Simulation summary

We ran r²SCAN on Mo4Fe3 in P6/mmm and found that its total magnetic moment per atom is 0.0 μB/atom.
We ran r²SCAN on FePd4In in C2/m and found that its N(E_F) is 0.53 per eV per atom.
When Sr2PdP3 in P21/c is calculated with r²SCAN, the Fermi-level DOS projected onto Sr 4d orbitals (per eV per Sr atom) is 0.25, the Fermi-level DOS projected onto Pd 4d orbitals (per eV per Pd atom) is 0.36 and the Fermi-level DOS projected onto P 3p orbitals (per eV per P atom) is 0.47.
Experimentally, CeFeO3 (Pnma) has a density of 6.827 g/cm³ (perovskite, from unit-cell volume). When CeFeO3 in Pnma is calculated with r2SCAN+U, the E_hull is 8 meV atom⁻¹ and the crystallographic density D_x is 6.70 g/cm^3.
When CsBe2GaF8 in R-3m is calculated with r²SCAN, the electron effective mass in the ab plane is 0.70 m₀ and the electron effective mass along [001] is 0.71 m₀.
When K2Cu3As4O12 in C2/m is calculated with r2SCAN+U, the EFG tensor eigenvalue V_zz for K is 1.69 ×10²¹ V/m², the K quadrupolar asymmetry parameter η_Q is 0.83, the magnitude of the K quadrupole coupling constant is 2.46 MHz and the maximum potassium nuclear quadrupole resonance (NQR) frequency is 1.37 MHz.
We ran r2SCAN+rVV10 on NaGa2PaI8 in P2/m and found that its ⟨q_Bader⟩(Na) is 0.87 e, its ⟨q_Bader⟩(Ga) is 0.57 e, its ⟨q_Bader⟩(Pa) is 2.12 e and its ⟨q_Bader⟩(I) is -0.52 e.
We ran r2SCAN+rVV10 on ordered La3SbSe1.5S0.5 in C2/m and found that its magnitude of the S quadrupole coupling constant is 2.21 MHz and its maximum sulfur nuclear quadrupole resonance (NQR) frequency is 1.11 MHz.
We ran r²SCAN on NbCo2B4 in Immm and found that its magnitude of the Co quadrupole coupling constant is 17.5 MHz and its maximum cobalt nuclear quadrupole resonance (NQR) frequency is 3.41 MHz.
We ran r²SCAN on V4AlC2Sb in P-6m2 and found that its Bader volume averaged over V sites is 9.9 Å3, its Bader volume averaged over Al sites is 18.1 Å3, its Bader volume averaged over C sites is 11.2 Å3 and its Bader volume averaged over Sb sites is 21.9 Å3.
When LiTaN2 in C2/c is calculated with r2SCAN shifted to the HSE06 gap, the real part of the refractive index at 589 nm with the electric field 55° off the a axis is 3.06, the refractive index at 589 nm for light polarized along b is 3.36 and the RI at 589 nm (23° from the c axis) is 3.40.
We ran r2SCAN+rVV10 on Y5As4Te in Immm and found that its V/N is 25 A^3/atom.